Computed values

distorted bare cubic TaN(100) surface, reaction [C4H9O3P]H* + HfCl4 → [C4H9O3P]HfCl3* + HCl at a full inhibitor layer of butylphosphonic acid (bound by BuPO3H2 → PC4H10O3* + ½ H2; 5.2 per nm²), less one molecule per cell,, slab cell with a surface area of 1.54 nm² / rev-vdW-DF2//r2SCAN+rVV10 (remark: not checked against measurements; from a constrained structure, not a true saddle; its electronic state is in doubt; the ideal slab's distortion is peculiar to this cell; the reference layer relaxed to a lower form) / transition-state energy relative to the separated reactants 1.59 eV / activation energy from the adsorbed state 2.07 eV
clean Cu(111) surface, reaction HfCl4 → HfCl3* + Cl* at a full inhibitor layer of phenol (bound by phenol → C6H5O* + ½ H2; 4.7 per nm²), less one molecule per cell,, slab cell with a surface area of 1.48 nm² / rev-vdW-DF2//r2SCAN+rVV10 (remark: not checked against measurements; from a constrained structure, not a true saddle; the inhibitors move aside, over an unknown barrier) / transition-state energy relative to the separated reactants 0.12 eV / activation energy from the adsorbed state 0.56 eV / transition-state destabilization by the inhibitor (positive if raised), inhibited minus uninhibited surface at their respective best sites 0.76 eV
clean Ru(0001) surface, reaction [C4H7O]* + MoO2Cl2 → Cl* + [C4H7O]MoO2Cl* at a full inhibitor layer of butanal (bound by butanal → C4H7O* + ½ H2; 3.8 per nm²), slab cell with a surface area of 1.57 nm² / r2SCAN+rVV10 (remark: not checked against measurements; from a constrained structure, not a true saddle) / transition-state energy relative to the separated reactants -1.80 eV
(0001)-oriented wurtzite ZnO with a hydroxyl-terminated surface carrying 5.6 bridged OH groups/nm², reaction O-H* + HfCl4 → O-HfCl3* + HCl at a full inhibitor layer of aniline (bound by aniline + OH* → C6H6N* + H2O; 4.9 per nm²), less one molecule per cell,, slab cell with a surface area of 1.44 nm² / rev-vdW-DF2//r2SCAN+rVV10 (remark: not checked against measurements; from a constrained structure, not a true saddle; the polar slab has an unscreened field; the reference layer relaxed to a lower form; the true top may be higher) / transition-state energy relative to the separated reactants 1.00 eV / activation energy from the adsorbed state 1.47 eV / transition-state destabilization by the inhibitor (positive if raised), inhibited minus uninhibited surface at their respective best sites 3.40 eV